formula & symmetry & case & method & enthalpy of formation [eV per atom] \\
\hline
Gd2Ni2O5 & Pnma & - & r2SCAN+U & -2.54 \\
rhombohedral Bi$_3$SbTe$_6$ & R-3m & - & r2SCAN+rVV10 & -0.24 \\
monoclinic Y$_3$TiO$_6$ & C2/m & - & r2SCAN+U & -3.74 \\
rhombohedral Ga$_2$AlSbTe$_6$ & R-3m & - & r2SCAN+rVV10 & -0.22 \\
orthorhombic Pd$_2$AuGaO$_5$ & Amm2 & - & r2SCAN & -0.84 \\
tetragonal K$_2$Na$_2$VMo$_3$O$_{12}$ & P4mm & no spin & r2SCAN & -2.26 \\
Cu5RuO4 & C2/m & - & r2SCAN & -0.57 \\
triclinic InB & P-1 & - & r2SCAN & 0.05 \\
cubic WTc$_3$O$_{12}$ & Im-3m & - & r2SCAN & -1.65 \\
triclinic Ga$_5$C$_4$ & P-1 & - & r2SCAN & 0.04 \\
rhombohedral ordered GaSb$_{0.5}$As$_{1.5}$ & R3m & - & r2SCAN+rVV10 & -0.23 \\
YMo2N5 & C2/c & - & r2SCAN & -0.75 \\
rhombohedral CuZr$_2$N$_3$ & R3m & - & r2SCAN & -1.32 \\
tetragonal LaCoGe & P4/nmm & no spin & r2SCAN & -0.54 \\
Fe2CuBe2Al & P4/mmm & no spin & r2SCAN & 0.03 \\
monoclinic Na$_4$CuO$_3$ & Cm & - & r2SCAN+U & -1.27 \\
tetragonal MgAlSb & P4/nmm & - & r2SCAN+rVV10 & -0.02 \\
tetragonal Cr$_7$N & P4/nmm & - & r2SCAN & -0.21 \\
monoclinic ordered ZnGa$_{0.5}$Al$_{0.5}$SbSe & P2$_1$ & - & r2SCAN+rVV10 & -0.48 \\
monoclinic Pd$_3$InSi$_4$ & Cm & - & r2SCAN & -0.34 \\
monoclinic Nb$_5$N$_2$ & P2$_1$ & - & r2SCAN & -0.86 \\
trigonal BaNb$_2$Co$_2$As$_4$ & P-3m1 & - & r2SCAN & -0.60 \\
LiSr3MoO6 & C2/c & - & r2SCAN & -2.73 \\
trigonal GaMo$_3$Se$_3$ & P-3 & - & r2SCAN+rVV10 & -0.43 \\